Calculated properties

Ga$_2$Se$_2$Te (R-3m), on the lattice of Sb2Se2Te | rev-vdW-DF2 | D(E) averaged from about 0.2 eV below to about 0.2 eV above E$_F$ 0.509 states/eV per atom
Ag$_2$PbSnS$_4$ (C2/m) | PBE+D3 | D(E) averaged from about 0.2 eV below to about 0.2 eV above E$_F$ 0.216 states/eV per atom
PbNi$_3$SnS$_2$ (R-3m), +2.4% biaxial strain in the (0001) plane | DFT (LDA) | D(E) averaged from about 0.2 eV below to about 0.2 eV above E$_F$ 0.502 states/eV per atom
CdSnTe$_2$ (P-6m2) | r2SCAN+rVV10 | D(E) averaged from about 0.2 eV below to about 0.2 eV above E$_F$ 0.228 states/eV per atom
D0a MoNi$_3$ | DFT (PBEsol) | D(E) averaged from about 0.2 eV below to about 0.2 eV above E$_F$ 0.791 states/eV per atom
ordered Sn$_{0.5}$Ge$_{0.5}$ (P6$_3$mc) | DFT (LDA) (remark: doubtful) | D(E) averaged from about 0.2 eV below to about 0.2 eV above E$_F$ 0.040 states/eV per atom
ordered Sn$_{0.125}$Si$_{0.375}$Ge$_{0.5}$ (P3m1) | DFT (PBE) (remark: doubtful) | D(E) averaged from about 0.2 eV below to about 0.2 eV above E$_F$ 0.033 states/eV per atom
Ru$_4$N (Pm-3m) | r2SCAN+rVV10 | D(E) averaged from about 0.2 eV below to about 0.2 eV above E$_F$ 1.033 states/eV per atom
Ga4NAs3 (P3m1) | DFT (r2SCAN) | D(E) averaged from about 0.2 eV below to about 0.2 eV above E$_F$ 0.060 states/eV per atom
Ti3Cr2N5 (C2/m) | DFT (PBEsol) | D(E) averaged from about 0.2 eV below to about 0.2 eV above E$_F$ 0.393 states/eV per atom | spin polarisation of the electronic states near the Fermi level -11.60 % | highest spin moment of any atom 1.820 μB
Cu$_2$NiSn (Cmcm), -1% biaxial strain in the (001) plane | DFT (PBEsol) | D(E) averaged from about 0.2 eV below to about 0.2 eV above E$_F$ 0.443 states/eV per atom
ZrTe2 (P-3m1), at 6 GPa | DFT (LDA) | D(E) averaged from about 0.2 eV below to about 0.2 eV above E$_F$ 0.382 states/eV per atom | mean carrier speed at the Fermi energy 5.933 10⁵ m/s | direction-averaged ω$_p$ 3.997 eV | basal-plane Drude plasma energy ħω_p 4.545 eV | Drude plasma energy ħω_p along the c axis 2.573 eV | ρ × λ (directional average) 20.50 10⁻¹⁶ Ω m²